Calculations on a neutral N-on-C antisite in Nb5C2N3 (P-6m2) (40-atom cell, from the pure elements) with r2SCAN (remark: doubtful: it includes the strain energy of another functional's geometry) yield a defect formation energy of -2.30 eV.

With PW91, we obtain for GaGe8Si3 (P1) (far pair) (remark: doubtful: it includes the strain energy of another functional's geometry) an interaction energy of the pair (negative for attraction) of -0.042 eV.